Calculated properties

compound	case	method	remark	log10 of the site-normalised net rate (s⁻¹) at 150 °C, parallel reactions not considered	log10 of the site-normalised net rate (s⁻¹) at 250 °C, parallel reactions not considered	log10 of the site-normalised net rate (s⁻¹) at 350 °C, parallel reactions not considered	log10 of the site-normalised net rate (s⁻¹) at 450 °C, parallel reactions not considered
surface-hydroxylated (-111)-oriented monoclinic HfO2 carrying 2.3 terminally bound and 2.3 bridged OH per nm²	reaction O-H* + Hf(NEtMe)4 → O-Hf(NEtMe)3* + HNEtMe (Hf(NEtMe)4 = tetrakis(ethylmethylamido)hafnium), 10 Pa gas pressure, 1.31 nm² cell	transition-state theory on r2SCAN+rVV10	this method missed its lab check on sticking probabilities	4.1	4.1	4.0	4.0